- cubic Ba2MnReO6 (space group Fm-3m): r²SCAN+U formation energy -2.60 eV per atom
- monoclinic W2ReTe3 (space group Pm): r²SCAN+rVV10 formation energy -0.08 eV per atom